DFT results

At the DFT (r2SCAN) level, trigonal Ni9SiSb2 (space group P-3m1) shows a mean atomic volume of 11.9 Å^3/atom. At the DFT (r2SCAN) level, cubic Mg2Ge shows a mean sound velocity (Debye average) of 4.38 km s⁻¹, a max. P-wave velocity V_P over all directions of 6.31 km s⁻¹, a speed of the slowest acoustic mode in its slowest direction of 3.94 km s⁻¹, a polycrystalline acoustic impedance of 19.5 MRayl and a minimum lattice thermal conductivity at room temperature (Cahill model) of 0.90 W/(m·K). According to r2SCAN, for one domain at 0 K, Mg2GaPN4 (space group Pmn21) has an absolute value of the piezoelectric charge constant d_33 along the c axis of 5.5 pC/N. At the DFT (r2SCAN) level, triclinic BaGa2SiSe6 (space group P1) shows a mean atomic volume of 26.9 Å^3/atom. At the hybrid DFT (HSE06) level, orthorhombic Sr2PdO3 (space group Immm) (remark: or more) shows a HSE06 hole effective mass along the heaviest direction of 50 m₀. According to DFT (r2SCAN), tetragonal MnFeAl4 (space group P4/mmm) has a spectral bandwidth of optical hyperbolicity of 0.16 eV, a chroma C* of 4, a lightness in CIE L*a*b* colour space of 76, a colour coordinate a* of -2, a CIE 1976 colour parameter b* of -3 and a lowest plasma energy ħω_p over all polarisations of 0.43 eV. According to DFT-PBEsol, GeS2-II has a theoretical VBM–CBM gap of 2.37 eV. When GeS2 (phase not stated) is measured, the band gap is 3.4 eV. According to r2SCAN+rVV10, rhombohedral CdInPS (space group R3m) has a largest principal value of the r2SCAN BTE lattice thermal conductivity tensor at room temperature of 18.17 W/(m·K). At the strained cells' levels (r2SCAN, without spin-orbit coupling) level, tetragonal Cu2ZnSiTe4 (space group I-42m) shows an electron deformation potential of 4.3 eV. According to r2SCAN+rVV10, triclinic KSnO2 (space group P-1) has a formation energy from the elements of -1.77 eV/atom. According to DFT (r2SCAN), a (011)-oriented triclinic Cu2ZnSiSe2S2 surface (space group P1) has a surface energy of 0.45 J/m². According to DFT (r2SCAN), rhombohedral Ba2PtAl (space group R3m) has a shear modulus of elasticity of 3 GPa and a Young's modulus E of 8 GPa. According to Meep, on r2SCAN, Ho4SeS2 (space group R-3m) has a polarization extinction ratio (PER) of the wire grid at 365 nm of 8.5 dB and an optical transmission through the wire-grid polarizer (WGP) at 365 nm of 64 %. According to DFT (r2SCAN), hexagonal DyAuIn (space group P-62m) (remark: 4f moments left out) has a net magnetic moment μ of 0.00 μB/atom. According to r2SCAN+rVV10, monoclinic Sc5AsSe5 (space group C2/m) has a net magnetic moment μ of 0.00 μB/atom. At the DFT (r2SCAN) level, monoclinic PdIrO4 (space group P2/m) shows a net magnetic moment μ of 0.00 μB/atom.